Relaxed structures from a DFT study of Er on Al's site in GaAlSb2 (P-4m2)

They can include metastable forms and reference structures, such as a clean host or a free molecule. Learned potentials proposed many of the starting structures, and made any amorphous part.

A periodic cell (Al11ErGa12Sb24, charge +2), relaxed in r2SCAN+rVV10 with forces of up to 0.13 eV/Å left:
48
Lattice="-4.3383 -8.6766 -6.1288 4.3383 -8.6766 6.1288 -8.6766 4.3383 6.1288" pbc="T T T"
Al -6.475 -6.5 -3.101
Er -1.908 -6.489 -2.454
Sb -6.53 -8.679 -1.552
Sb -2.142 -13.133 -1.47
Sb -6.536 -4.343 -1.531
Sb -2.258 -9.146 -1.367
Sb -2.239 -3.839 -1.34
Ga -4.44 -8.736 0.048
Ga -12.971 -4.276 0.05
Ga -8.693 -4.347 -0.023
Ga -4.434 -4.287 0.046
Sb -0.034 -6.503 1.441
Sb -8.649 -6.542 1.473
Sb -4.33 -6.515 1.511
Sb -8.671 -2.165 1.456
Sb -4.378 -10.917 1.572
Sb -0.009 -10.87 1.553
Sb -4.349 -2.109 1.571
Sb 0.024 -2.138 1.554
Sb 0.142 -15.189 1.695
Al -10.796 -6.702 2.981
Al -6.515 -6.529 3.039
Al -2.156 -6.513 3.029
Al -6.544 -2.161 3.028
Al -6.552 -10.862 3.071
Al -2.187 -10.839 3.067
Al -2.151 -2.173 3.052
Sb -6.525 -13.028 4.611
Sb -6.517 -8.686 4.598
Sb -2.164 -8.66 4.589
Sb -6.534 -4.347 4.561
Sb -2.168 -4.346 4.568
Sb -6.535 0.017 4.573
Sb 2.196 -8.573 4.657
Ga -4.338 -8.676 6.085
Ga -0.007 -8.665 6.109
Ga -8.688 -4.402 6.099
Ga -0.017 -4.356 6.1
Ga -4.348 -4.333 6.062
Ga -4.355 -0.018 6.076
Ga -8.668 0.078 6.114
Ga -8.632 -8.739 6.179
Sb -4.315 -6.486 7.591
Sb -4.337 -2.182 7.605
Sb 0.007 -6.507 7.661
Al -6.474 -6.316 9.092
Al -6.514 -2.174 9.098
Al -2.178 -6.492 9.164

A periodic cell (Al11ErGa12Sb24, charge -2), relaxed in r2SCAN+rVV10 with forces of up to 0.18 eV/Å left:
48
Lattice="-4.3383 -8.6766 -6.1288 4.3383 -8.6766 6.1288 -8.6766 4.3383 6.1288" pbc="T T T"
Al -2.2 -10.66 -3.052
Al -6.566 -6.5 -3.085
Sb -2.162 -4.692 -1.724
Sb -2.226 -12.966 -1.65
Sb -6.426 -8.681 -1.582
Sb -6.531 -4.354 -1.523
Sb -2.154 -8.922 -1.037
Ga -4.261 -4.394 -0.114
Ga -8.573 -8.639 0.032
Ga -8.669 -4.258 0.067
Ga -4.429 -8.721 0.185
Ga 0.121 -8.697 0.213
Sb -0.225 -15.046 1.353
Sb -8.464 -1.996 1.423
Sb -8.716 -6.434 1.537
Sb 0.051 -6.421 1.491
Sb -4.26 -2.237 1.467
Sb 0.02 -2.122 1.477
Sb -4.423 -10.93 1.61
Sb 0.019 -10.919 1.588
Sb -4.363 -6.464 1.551
Er -10.87 -2.94 2.741
Al -2.123 -6.468 3.008
Al -6.391 -2.155 3.048
Al -2.109 -2.168 3.037
Al 2.172 -11.063 3.1
Al -6.573 -10.895 3.142
Al -2.192 -10.864 3.068
Al 2.166 -6.557 3.068
Al -6.539 -6.456 3.068
Sb 2.133 -8.792 4.519
Sb -2.101 -8.641 4.516
Sb -6.501 -8.645 4.566
Sb -6.535 -4.311 4.622
Sb -2.181 -4.331 4.596
Sb -6.437 -0.012 4.609
Sb -6.546 -13.024 4.698
Ga -8.744 -8.552 5.994
Ga -4.259 -8.547 6.028
Ga -8.728 0.03 6.014
Ga 0.03 -8.701 6.139
Ga 4.222 -8.623 6.137
Ga -4.357 -4.311 6.136
Ga 0.002 -4.347 6.112
Sb -0.056 -6.509 7.642
Sb -4.351 -6.468 7.661
Sb -4.352 -2.178 7.665
Al -2.185 -6.5 9.231

A periodic cell (Al11ErGa12Sb24, charge -2, atomic moments summing to 0.8 μB), relaxed in r2SCAN+rVV10 with forces of up to 0.11 eV/Å left:
48
Lattice="-4.3383 -8.6766 -6.1288 4.3383 -8.6766 6.1288 -8.6766 4.3383 6.1288" pbc="T T T"
Al -6.546 -6.529 -3.113
Er -2.34 -6.494 -3.055
Al -2.159 -10.762 -3.05
Sb -2.205 -12.98 -1.625
Sb -6.43 -4.368 -1.575
Sb -6.449 -8.659 -1.515
Sb -2.114 -8.786 -1.333
Sb -2.076 -4.203 -1.335
Ga -4.303 -13.026 0.008
Ga -8.634 -8.653 -0.004
Ga -8.589 -4.353 -0.035
Ga -4.317 -8.726 0.112
Ga -4.307 -4.283 0.068
Sb -0.25 -15.191 1.269
Sb -0.01 -10.926 1.543
Sb -8.678 -6.496 1.522
Sb -4.338 -6.491 1.527
Sb 0.014 -6.488 1.501
Sb -8.632 -2.18 1.454
Sb -4.393 -10.91 1.577
Sb -4.369 -2.12 1.579
Sb -0.002 -2.06 1.583
Al -2.145 -6.484 3.041
Al -6.562 -10.881 3.09
Al -2.181 -10.857 3.062
Al 2.147 -10.915 3.069
Al -6.504 -6.51 3.062
Al -6.542 -2.15 3.086
Al -2.179 -2.155 3.098
Sb -2.128 -8.659 4.549
Sb 2.127 -8.703 4.5
Sb -6.495 -13.047 4.608
Sb -6.496 -8.684 4.58
Sb -6.497 -4.342 4.594
Sb -2.148 -4.341 4.605
Sb -6.491 0.019 4.612
Ga -8.721 -8.634 6.026
Ga -4.282 -8.689 6.095
Ga 0.024 -8.679 6.13
Ga -4.324 -4.358 6.133
Ga -8.587 -4.388 6.237
Ga -8.561 0.098 6.258
Sb -4.38 -6.535 7.635
Sb -0.063 -6.52 7.644
Sb -4.353 -2.166 7.619
Al -2.22 -6.511 9.18
Al -6.514 -2.161 9.169
Ga -4.39 -4.387 12.157

A periodic cell (Al11ErGa12Sb24, charge -4, atomic moments summing to 0.8 μB), relaxed in r2SCAN+rVV10 with forces of up to 0.13 eV/Å left:
48
Lattice="-4.3383 -8.6766 -6.1288 4.3383 -8.6766 6.1288 -8.6766 4.3383 6.1288" pbc="T T T"
Al -6.229 -6.629 -3.12
Er -2.952 -6.275 -3.097
Sb -2.224 -12.906 -1.692
Sb -6.261 -4.459 -1.62
Sb -6.458 -8.696 -1.456
Sb -2.138 -8.598 -1.482
Sb -2.03 -4.209 -1.278
Ga -4.241 -13.062 0.046
Ga 0.032 -8.707 0.047
Ga -4.256 -8.748 0.09
Ga -8.631 -8.642 0.065
Ga -4.23 -4.288 0.122
Ga -8.444 -4.121 0.061
Ga 0.143 -4.217 0.202
Sb -0.405 -15.343 0.806
Sb -0.018 -10.961 1.448
Sb 0.001 -6.508 1.521
Sb -8.676 -6.422 1.504
Sb -4.329 -10.922 1.601
Sb -4.316 -6.521 1.557
Sb -0.057 -1.999 1.586
Sb -4.455 -2.137 1.654
Sb -8.94 -2.033 1.754
Al 2.124 -11.042 3
Al -6.509 -6.484 3.05
Al -10.856 -6.335 3.036
Al -6.517 -10.885 3.108
Al -2.104 -10.922 3.086
Al -2.141 -6.548 3.103
Al 2.139 -6.511 3.082
Al -2.224 -2.17 3.136
Al -6.665 -2.087 3.135
Sb 2.007 -8.814 4.38
Sb -6.374 -13.049 4.621
Sb -6.443 -8.654 4.559
Sb -2.129 -8.737 4.618
Sb -2.115 -4.367 4.633
Sb -6.496 -4.315 4.596
Sb -6.467 0.069 4.656
Ga -8.703 -8.643 5.923
Ga -4.297 -8.717 6.197
Ga 0.051 -8.707 6.179
Ga -4.314 -4.346 6.151
Sb 0.103 -6.556 7.713
Sb -4.333 -6.511 7.678
Sb -4.35 -2.172 7.685
Al -2.114 -6.486 9.174
Ga -4.397 -4.61 11.87

A periodic cell (Al11ErGa12Sb24, charge -4, atomic moments summing to 1.6 μB), relaxed in r2SCAN+rVV10 with forces of up to 0.12 eV/Å left:
48
Lattice="-4.3383 -8.6766 -6.1288 4.3383 -8.6766 6.1288 -8.6766 4.3383 6.1288" pbc="T T T"
Al -6.256 -6.54 -3.07
Er -2.986 -6.463 -3.149
Sb -2.228 -12.882 -1.709
Sb -6.439 -8.65 -1.459
Sb -6.413 -4.384 -1.504
Sb -2.037 -8.616 -1.445
Sb -2.072 -4.326 -1.388
Ga -4.236 -13.069 0.043
Ga -8.633 -8.7 0.049
Ga -4.218 -8.728 0.051
Ga 0.078 -8.731 0.138
Ga -8.596 -4.251 0.062
Ga -4.25 -4.238 0.081
Ga 0.066 -4.223 0.164
Sb -0.532 -15.159 0.776
Sb 0.002 -10.988 1.511
Sb -8.666 -6.48 1.527
Sb -4.292 -6.485 1.497
Sb 0.038 -6.482 1.536
Sb -4.328 -10.914 1.565
Sb -0.041 -1.995 1.571
Sb -8.927 -2.163 1.696
Sb -4.426 -2.113 1.66
Al -6.456 -6.467 3.031
Al -10.858 -6.315 3.039
Al -6.494 -10.873 3.089
Al -2.139 -10.912 3.088
Al -2.138 -6.507 3.079
Al 2.155 -6.522 3.126
Al -6.662 -2.131 3.127
Al -2.199 -2.127 3.146
Sb 2.063 -8.818 4.45
Sb -6.382 -8.644 4.537
Sb -6.431 -13.054 4.585
Sb -2.108 -8.699 4.579
Sb -6.487 -4.333 4.628
Sb -2.112 -4.341 4.637
Sb -6.505 0.029 4.665
Ga -8.662 -8.529 5.835
Ga -4.251 -8.773 6.189
Ga 0.045 -8.707 6.175
Ga -4.306 -4.361 6.163
Sb -4.323 -6.552 7.656
Sb 0.101 -6.554 7.727
Sb -4.352 -2.2 7.714
Al -6.52 -6.685 9.163
Al -2.125 -6.537 9.176
Ga -4.383 -4.469 12.007

A periodic cell (Al11ErGa12Sb24, charge -3, atomic moments summing to 0.4 μB), relaxed in r2SCAN+rVV10 with forces of up to 0.14 eV/Å left:
48
Lattice="-4.3383 -8.6766 -6.1288 4.3383 -8.6766 6.1288 -8.6766 4.3383 6.1288" pbc="T T T"
Al -6.27 -6.577 -3.184
Er -2.881 -6.328 -2.82
Sb -2.274 -12.959 -1.684
Sb -6.273 -4.442 -1.638
Sb -6.425 -8.679 -1.539
Sb -2.116 -8.768 -1.413
Sb -2.005 -4.062 -1.275
Ga -8.596 -8.615 0.006
Ga -4.281 -13.074 0.057
Ga -4.29 -8.787 0.08
Ga -4.236 -4.276 0.082
Ga -8.463 -4.14 0.079
Sb -0.159 -15.248 0.957
Sb -0.016 -10.953 1.482
Sb -4.289 -6.531 1.497
Sb 0.001 -6.536 1.523
Sb -8.662 -6.442 1.516
Sb -4.367 -10.944 1.615
Sb -4.452 -2.123 1.622
Sb -0.042 -2.058 1.563
Sb -8.964 -2.072 1.803
Al -6.472 -6.49 3.026
Al -10.849 -6.417 3.016
Al -6.537 -10.904 3.137
Al -2.131 -10.91 3.075
Al -2.153 -6.553 3.095
Al -2.221 -2.182 3.104
Al -6.653 -2.092 3.106
Sb 2.002 -8.722 4.418
Sb -6.472 -8.653 4.557
Sb -2.223 -8.745 4.615
Sb -2.12 -4.364 4.613
Sb -6.47 -4.317 4.564
Sb -6.446 0.051 4.632
Sb -6.414 -13.068 4.652
Ga -8.756 -8.614 5.882
Ga -0.033 -8.706 6.132
Ga -4.304 -4.327 6.134
Ga -4.374 -8.749 6.234
Ga -8.591 -4.404 6.167
Ga -8.5 0.074 6.298
Sb -4.313 -2.132 7.646
Sb 0.072 -6.578 7.695
Sb -4.328 -6.506 7.658
Al -6.53 -6.578 9.127
Al -2.129 -6.483 9.181
Al -6.503 -2.154 9.151
Ga -4.436 -4.505 11.954

A periodic cell (Al11ErGa12Sb24, charge -3, atomic moments summing to 1.2 μB), relaxed in r2SCAN+rVV10 with forces of up to 0.12 eV/Å left:
48
Lattice="-4.3383 -8.6766 -6.1288 4.3383 -8.6766 6.1288 -8.6766 4.3383 6.1288" pbc="T T T"
Al -6.209 -6.544 -3.119
Er -2.893 -6.409 -2.864
Sb -2.257 -12.928 -1.699
Sb -6.439 -8.665 -1.512
Sb -6.411 -4.391 -1.545
Sb -2.064 -8.76 -1.363
Sb -1.995 -4.134 -1.312
Ga -4.275 -13.061 0.031
Ga -8.613 -8.676 0.014
Ga -4.256 -4.269 0.039
Ga -8.607 -4.218 0.042
Ga -4.283 -8.768 0.069
Sb -0.197 -15.183 0.918
Sb 0.002 -10.994 1.51
Sb -8.666 -6.463 1.493
Sb -4.287 -6.505 1.478
Sb -0.005 -6.515 1.524
Sb -4.355 -10.928 1.584
Sb -4.441 -2.158 1.631
Sb -0.035 -1.99 1.582
Sb -8.936 -2.142 1.697
Al -6.465 -6.466 3.001
Al -10.837 -6.37 3.027
Al -6.539 -10.887 3.091
Al -2.143 -10.894 3.085
Al -2.157 -6.539 3.09
Al 2.137 -6.513 3.066
Al -2.212 -2.16 3.118
Al -6.663 -2.132 3.111
Sb 2.03 -8.742 4.464
Sb -6.444 -8.64 4.512
Sb -6.46 -13.07 4.581
Sb -2.172 -8.718 4.624
Sb -2.127 -4.355 4.617
Sb -6.494 -4.339 4.601
Sb -6.475 0.034 4.629
Ga -8.721 -8.565 5.843
Ga -4.313 -4.344 6.132
Ga -4.343 -8.749 6.193
Ga 0.003 -8.706 6.188
Ga -8.574 -4.418 6.264
Ga -8.517 0.117 6.335
Sb -4.308 -6.52 7.639
Sb 0.132 -6.542 7.7
Sb -4.365 -2.183 7.668
Al -6.502 -6.583 9.147
Al -2.098 -6.527 9.152
Ga -4.421 -4.473 11.996

A periodic cell (Al11ErGa12Sb24, charge -1, atomic moments summing to 0.4 μB), relaxed in r2SCAN+rVV10:
48
Lattice="-4.3383 -8.6766 -6.1288 4.3383 -8.6766 6.1288 -8.6766 4.3383 6.1288" pbc="T T T"
Al -6.551 -6.527 -3.117
Er -2.275 -6.447 -3.047
Sb -2.211 -13 -1.598
Sb -6.455 -4.363 -1.589
Sb -6.487 -8.662 -1.532
Sb -2.142 -8.801 -1.396
Sb -2.132 -4.145 -1.333
Ga -8.609 -4.357 -0.051
Ga -4.329 -13.017 0.002
Ga -8.668 -8.664 -0.017
Ga -4.345 -8.712 0.058
Ga -4.359 -4.292 0.067
Sb -0.216 -15.216 1.316
Sb -8.588 -2.168 1.425
Sb -0.01 -10.907 1.536
Sb -8.669 -6.506 1.51
Sb -4.342 -6.503 1.535
Sb 0.021 -6.495 1.502
Sb -4.38 -10.88 1.565
Sb -4.352 -2.13 1.578
Sb 0.014 -2.101 1.569
Al 2.153 -10.877 3.047
Al -2.14 -6.475 3.03
Al -6.547 -10.869 3.075
Al -2.177 -10.849 3.054
Al -10.823 -6.478 3.059
Al -6.509 -6.511 3.06
Al -6.522 -2.151 3.076
Al -2.158 -2.159 3.08
Sb -2.137 -8.651 4.534
Sb 2.123 -8.69 4.513
Sb -6.501 -13.04 4.587
Sb -6.516 -8.683 4.579
Sb -6.506 -4.339 4.586
Sb -2.161 -4.335 4.595
Sb -6.516 0.019 4.6
Ga -8.726 -8.66 6.045
Ga -4.297 -8.678 6.061
Ga 0.005 -8.684 6.115
Ga -4.334 -4.355 6.124
Ga -8.622 -4.384 6.185
Ga -8.605 0.072 6.214
Sb -4.371 -6.538 7.628
Sb -0.061 -6.519 7.638
Sb -4.348 -2.167 7.624
Al -2.214 -6.509 9.171
Al -6.505 -2.16 9.168
Ga -4.384 -4.393 12.15

A periodic cell (Al11ErGa12Sb24), relaxed in r2SCAN+rVV10:
48
Lattice="-4.3383 -8.6766 -6.1288 4.3383 -8.6766 6.1288 -8.6766 4.3383 6.1288" pbc="T T T"
Al -6.515 -6.535 -3.086
Sb -6.45 -4.368 -1.562
Sb -2.179 -13.021 -1.542
Sb -6.499 -8.667 -1.497
Sb -2.159 -8.838 -1.325
Sb -2.14 -4.165 -1.324
Ga -8.633 -4.379 -0.084
Ga -4.323 -13.022 0.027
Ga -4.378 -8.706 0.093
Ga 0.054 -8.711 0.094
Ga -4.367 -4.305 0.086
Sb -8.487 -2.171 1.348
Sb -0.126 -15.208 1.399
Sb -8.664 -6.494 1.514
Sb 0.041 -6.484 1.528
Sb -4.357 -10.881 1.58
Sb 0.031 -10.902 1.56
Sb -4.319 -6.505 1.558
Sb -4.302 -2.137 1.583
Sb 0.048 -2.111 1.592
Al -6.538 -10.865 3.078
Al -2.156 -10.851 3.073
Al -10.801 -6.5 3.104
Al -6.506 -6.508 3.068
Al -2.123 -6.476 3.057
Er -10.8 -2.164 3.095
Al -6.481 -2.156 3.075
Al -2.128 -2.158 3.109
Sb -6.514 -13.042 4.59
Sb -6.507 -8.684 4.591
Sb -2.118 -8.652 4.557
Sb 2.163 -8.683 4.572
Sb -6.522 -4.338 4.599
Sb -2.148 -4.336 4.62
Sb -6.515 0.017 4.599
Ga -8.694 -8.666 6.091
Ga 0.015 -8.687 6.132
Ga -4.289 -8.643 6.052
Ga -4.345 -4.337 6.108
Ga -4.355 0.008 6.133
Ga -8.602 0.07 6.216
Sb -4.349 -6.516 7.624
Sb -4.344 -2.172 7.636
Sb -0.011 -6.524 7.652
Al -6.485 -6.52 9.212
Al -2.186 -6.513 9.165
Al -6.485 -2.169 9.206
Ga -4.359 -4.383 12.214

A periodic cell (Al23ErGa24Sb48), relaxed in r2SCAN+rVV10:
96
Lattice="8.6766 0 -12.2576 4.3383 13.0149 -6.1288 8.6766 4.3383 12.2576" pbc="T T T"
Al 10.867 10.837 -15.313
Sb 10.851 8.668 -13.775
Sb 10.854 13.012 -13.776
Sb 15.188 12.828 -13.626
Ga 8.682 8.667 -12.254
Ga 8.682 13.011 -12.258
Ga 13.014 8.672 -12.247
Ga 12.983 12.981 -12.195
Sb 8.495 2.173 -10.877
Sb 8.692 6.511 -10.72
Sb 13.013 6.509 -10.723
Sb 8.68 10.844 -10.736
Sb 13.008 10.816 -10.695
Sb 17.351 15.189 -10.734
Er 10.855 2.164 -9.192
Al 6.521 6.504 -9.186
Al 10.853 6.558 -9.169
Al 6.511 10.835 -9.199
Al 10.844 10.838 -9.191
Al 15.191 10.843 -9.173
Sb 6.514 13.007 -7.657
Sb 10.876 13.008 -7.684
Sb 6.515 4.336 -7.647
Sb 6.513 8.677 -7.644
Sb 10.848 8.713 -7.628
Sb 15.185 8.675 -7.637
Sb 15.194 13.022 -7.643
Sb 10.857 4.516 -7.496
Ga 8.717 12.983 -6.179
Ga 4.35 4.33 -6.123
Ga 8.646 4.383 -6.07
Ga 13.06 4.392 -6.06
Ga 4.346 8.678 -6.121
Ga 8.679 8.684 -6.12
Ga 13.02 8.687 -6.114
Ga 13.021 13.031 -6.131
Ga 17.363 13.018 -6.124
Sb 4.351 2.167 -4.603
Sb 8.686 2.179 -4.598
Sb 4.344 6.509 -4.604
Sb 8.671 6.549 -4.567
Sb 4.352 10.85 -4.598
Sb 8.679 10.857 -4.597
Sb 13.007 10.871 -4.611
Sb 17.354 10.855 -4.602
Sb 13.072 15.194 -4.593
Sb 17.382 15.188 -4.598
Sb 13.044 6.553 -4.546
Al 2.18 2.161 -3.069
Al 6.516 2.169 -3.067
Al 10.853 2.172 -3.055
Al 2.173 6.501 -3.069
Al 6.507 6.515 -3.059
Al 10.848 10.85 -3.061
Al 15.174 10.868 -3.085
Al 10.906 15.183 -3.068
Al 15.226 15.184 -3.053
Al 10.851 6.515 -3.042
Al 15.213 6.524 -3.033
Al 6.514 10.789 -3.045
Sb 15.162 4.314 -1.554
Sb 6.546 4.351 -1.551
Sb 2.174 4.335 -1.527
Sb 10.851 4.341 -1.512
Sb 6.506 8.642 -1.497
Sb 10.843 8.689 -1.508
Sb 15.162 8.72 -1.539
Sb 10.846 13.016 -1.516
Sb 15.19 13.016 -1.516
Ga 4.381 4.382 -0.054
Ga 8.685 4.341 0.012
Ga 13.02 4.337 0.008
Ga 8.679 8.681 0.019
Ga 13.013 8.681 0.013
Ga 17.326 8.72 -0.045
Ga 13.018 13.01 0
Ga 8.715 12.975 0.061
Sb 4.536 2.179 1.375
Sb 8.66 6.513 1.533
Sb 12.97 6.512 1.531
Sb 13.027 10.852 1.536
Sb 13.014 15.18 1.525
Sb 8.71 10.826 1.585
Al 6.501 6.506 3.074
Al 10.819 6.501 3.073
Al 15.135 6.502 3.06
Al 10.88 10.825 3.103
Al 10.838 15.159 3.05
Sb 6.508 4.339 4.614
Sb 10.848 4.339 4.617
Sb 10.853 8.66 4.63
Sb 10.855 13.013 4.617
Ga 8.678 4.333 6.135
Ga 8.678 8.676 6.14
Ga 12.985 17.313 6.078
Sb 8.684 6.509 7.659

A periodic cell (Al11ErGa12Sb24), relaxed in HSE06 with forces of up to 0.15 eV/Å left:
48
Lattice="-4.3383 -8.6766 -6.1288 4.3383 -8.6766 6.1288 -8.6766 4.3383 6.1288" pbc="T T T"
Al -6.55 -6.527 -3.099
Er -2.165 -6.496 -3.038
Sb -2.205 -13.023 -1.571
Sb -6.478 -4.363 -1.571
Sb -6.505 -8.666 -1.522
Sb -2.169 -8.876 -1.343
Sb -2.155 -4.123 -1.336
Ga -0.047 -12.987 -0.064
Ga -8.639 -4.38 -0.062
Ga -8.679 -8.671 -0.001
Ga -4.387 -8.716 0.077
Ga 0.044 -8.712 0.068
Ga -4.381 -4.294 0.067
Sb -0.189 -15.197 1.357
Sb -8.476 -2.169 1.36
Sb 0.006 -10.889 1.546
Sb -8.659 -6.504 1.521
Sb -4.331 -6.503 1.536
Sb 0.021 -6.492 1.516
Sb -4.37 -10.884 1.571
Sb -4.316 -2.133 1.574
Sb 0.027 -2.114 1.572
Al -2.143 -6.482 3.044
Al -6.538 -10.866 3.085
Al -2.173 -10.848 3.064
Al 2.166 -10.836 3.062
Al -10.819 -6.516 3.071
Al -6.499 -6.508 3.068
Al -6.476 -2.154 3.082
Al -2.143 -2.161 3.091
Sb -2.139 -8.654 4.55
Sb -6.52 -13.037 4.597
Sb -6.516 -8.68 4.587
Sb 2.132 -8.671 4.555
Sb -6.514 -4.339 4.598
Sb -2.173 -4.337 4.6
Sb -6.515 0.016 4.605
Ga -0.007 -8.679 6.128
Ga 4.288 -8.72 6.063
Ga -4.302 -8.641 6.059
Ga -4.346 -4.341 6.127
Ga -0.008 -4.34 6.129
Ga -8.621 0.066 6.204
Sb -4.352 -6.516 7.64
Sb -0.042 -6.512 7.642
Sb -4.342 -2.17 7.643
Al -2.194 -6.51 9.182
Al -6.505 -2.168 9.181

A periodic cell (Al11ErGa12Sb24, charge +2), relaxed in HSE06 with forces of up to 0.12 eV/Å left:
48
Lattice="-4.3383 -8.6766 -6.1288 4.3383 -8.6766 6.1288 -8.6766 4.3383 6.1288" pbc="T T T"
Al -6.486 -6.503 -3.106
Er -1.936 -6.491 -2.492
Sb -6.53 -8.673 -1.55
Sb -2.149 -13.124 -1.474
Sb -6.532 -4.352 -1.537
Sb -2.25 -9.161 -1.347
Sb -2.233 -3.828 -1.325
Ga -8.69 -4.355 -0.029
Ga -4.442 -8.738 0.051
Ga -4.434 -4.285 0.051
Sb -8.636 -2.162 1.435
Sb -8.645 -6.543 1.483
Sb -4.337 -6.515 1.517
Sb -0.022 -6.505 1.454
Sb -4.371 -10.918 1.581
Sb -0.014 -10.876 1.56
Sb -4.33 -2.109 1.578
Sb 0.02 -2.133 1.558
Sb 0.111 -15.192 1.668
Al -10.799 -6.696 2.981
Al -6.514 -6.525 3.048
Al -2.156 -6.508 3.021
Al -6.528 -2.161 3.025
Al -6.553 -10.861 3.068
Al -2.185 -10.84 3.074
Al -2.144 -2.171 3.063
Sb -6.522 -13.025 4.605
Sb -6.516 -8.689 4.594
Sb -2.159 -8.651 4.577
Sb -2.17 -4.351 4.567
Sb -6.529 -4.34 4.563
Sb -6.54 0.009 4.571
Sb 2.186 -8.582 4.652
Ga -4.331 -8.665 6.077
Ga -0.012 -8.665 6.109
Ga -8.679 -4.405 6.11
Ga -0.02 -4.354 6.102
Ga -4.346 -4.334 6.067
Ga -4.361 -0.014 6.075
Ga -8.665 0.076 6.123
Ga -8.638 -12.96 6.162
Ga -8.637 -8.733 6.166
Sb -4.313 -6.487 7.602
Sb -4.342 -2.178 7.607
Sb -0.006 -6.506 7.665
Al -6.475 -6.323 9.093
Al -6.509 -2.172 9.105
Al -2.181 -6.496 9.172

A periodic cell (Al11ErGa12Sb24, charge -2, net moment 2 μB), relaxed in HSE06 with forces of up to 0.15 eV/Å left:
48
Lattice="-4.3383 -8.6766 -6.1288 4.3383 -8.6766 6.1288 -8.6766 4.3383 6.1288" pbc="T T T"
Al -6.553 -6.53 -3.107
Er -2.32 -6.486 -3.07
Al -2.158 -10.781 -3.046
Sb -2.21 -12.991 -1.617
Sb -6.434 -4.368 -1.579
Sb -6.461 -8.66 -1.514
Sb -2.119 -8.814 -1.332
Sb -2.094 -4.17 -1.327
Ga -4.316 -13.025 0.01
Ga -8.644 -8.655 0.004
Ga -8.596 -4.36 -0.043
Ga -4.324 -8.723 0.108
Ga -4.32 -4.286 0.081
Sb -0.279 -15.195 1.262
Sb -8.573 -2.179 1.428
Sb -0.002 -10.928 1.549
Sb -8.677 -6.495 1.53
Sb -4.337 -6.496 1.542
Sb 0.015 -6.491 1.508
Sb -4.382 -10.906 1.579
Sb -4.355 -2.116 1.583
Sb 0.007 -2.067 1.582
Al -2.142 -6.486 3.043
Al -6.551 -10.875 3.086
Al -2.173 -10.863 3.06
Al 2.153 -10.897 3.07
Al -6.503 -6.506 3.064
Al -6.522 -2.15 3.091
Al -2.167 -2.148 3.096
Sb -2.131 -8.663 4.537
Sb 2.125 -8.695 4.506
Sb -6.502 -13.043 4.594
Sb -6.503 -8.682 4.574
Sb -6.502 -4.342 4.595
Sb -2.155 -4.337 4.596
Sb -6.495 0.02 4.609
Ga -8.726 -8.635 6.031
Ga -4.284 -8.679 6.086
Ga 0.014 -8.676 6.126
Ga -4.328 -4.355 6.131
Ga -8.595 -4.392 6.239
Ga -8.575 0.092 6.254
Sb -4.373 -6.531 7.64
Sb -0.06 -6.52 7.646
Sb -4.349 -2.17 7.63
Al -2.213 -6.512 9.18
Al -6.514 -2.163 9.171
Ga -4.392 -4.391 12.158

A periodic cell (Al11ErGa12Sb24, charge -4, net moment 2 μB), relaxed in HSE06:
48
Lattice="-4.3383 -8.6766 -6.1288 4.3383 -8.6766 6.1288 -8.6766 4.3383 6.1288" pbc="T T T"
Al -6.226 -6.631 -3.124
Er -2.928 -6.296 -3.095
Sb -2.236 -12.92 -1.69
Sb -6.264 -4.467 -1.63
Sb -6.46 -8.693 -1.46
Sb -2.132 -8.619 -1.471
Sb -2.033 -4.198 -1.284
Ga -4.254 -13.061 0.051
Ga -4.261 -8.751 0.083
Ga 0.031 -8.722 0.059
Ga -8.642 -8.635 0.058
Ga -4.237 -4.283 0.112
Ga -8.443 -4.116 0.056
Ga 0.132 -4.218 0.199
Sb -0.402 -15.327 0.811
Sb -0.006 -10.97 1.467
Sb -4.318 -6.519 1.547
Sb 0.001 -6.511 1.521
Sb -8.676 -6.418 1.51
Sb -4.333 -10.921 1.611
Sb -0.04 -1.997 1.589
Sb -4.441 -2.137 1.662
Sb -8.924 -2.029 1.755
Al -6.506 -6.479 3.049
Al -10.849 -6.346 3.045
Al -6.52 -10.897 3.113
Al -2.101 -10.926 3.086
Al -2.144 -6.546 3.095
Al 2.14 -6.514 3.079
Al -2.209 -2.167 3.135
Al -6.655 -2.083 3.131
Sb 2.006 -8.802 4.389
Sb -6.447 -8.657 4.545
Sb -6.382 -13.06 4.626
Sb -2.136 -8.732 4.605
Sb -2.12 -4.367 4.627
Sb -6.498 -4.308 4.596
Sb -6.481 0.073 4.649
Ga -8.71 -8.635 5.911
Ga -4.305 -8.719 6.191
Ga 0.037 -8.707 6.176
Ga -4.315 -4.345 6.155
Sb 0.107 -6.557 7.714
Sb -4.328 -6.518 7.681
Sb -4.35 -2.166 7.684
Al -6.543 -6.687 9.138
Al -2.11 -6.484 9.171
Ga -4.403 -4.595 11.883

A periodic cell (Al11ErGa12Sb24, charge -3, net moment 1 μB), relaxed in HSE06:
48
Lattice="-4.3383 -8.6766 -6.1288 4.3383 -8.6766 6.1288 -8.6766 4.3383 6.1288" pbc="T T T"
Al -6.26 -6.583 -3.179
Er -2.865 -6.334 -2.834
Sb -2.27 -12.957 -1.676
Sb -6.275 -4.451 -1.645
Sb -6.44 -8.679 -1.537
Sb -2.122 -8.783 -1.417
Sb -2.012 -4.046 -1.272
Ga -8.61 -8.618 0.013
Ga -4.289 -13.071 0.058
Ga -4.3 -8.783 0.07
Ga -4.244 -4.272 0.077
Ga -8.466 -4.137 0.07
Sb -0.176 -15.251 0.95
Sb -0.012 -10.946 1.495
Sb -4.3 -6.528 1.493
Sb 0.009 -6.532 1.533
Sb -8.658 -6.441 1.52
Sb -4.36 -10.935 1.618
Sb -4.438 -2.129 1.637
Sb -0.036 -2.062 1.564
Sb -8.951 -2.066 1.794
Al -6.473 -6.491 3.03
Al -10.844 -6.426 3.013
Al -6.535 -10.908 3.128
Al -2.129 -10.912 3.081
Al -2.159 -6.552 3.084
Al -2.209 -2.183 3.107
Al -6.647 -2.091 3.1
Sb 1.996 -8.725 4.425
Sb -6.42 -13.064 4.645
Sb -6.47 -8.662 4.551
Sb -2.215 -8.735 4.609
Sb -2.125 -4.37 4.606
Sb -6.472 -4.313 4.563
Sb -6.453 0.048 4.628
Ga -8.749 -8.609 5.887
Ga -0.037 -8.709 6.143
Ga -4.305 -4.33 6.136
Ga -4.37 -8.746 6.229
Ga -8.598 -4.401 6.167
Ga -8.509 0.074 6.291
Sb 0.072 -6.576 7.701
Sb -4.319 -6.512 7.663
Sb -4.319 -2.137 7.651
Al -6.522 -6.57 9.129
Al -2.125 -6.483 9.184
Al -6.501 -2.156 9.165
Ga -4.434 -4.507 11.953
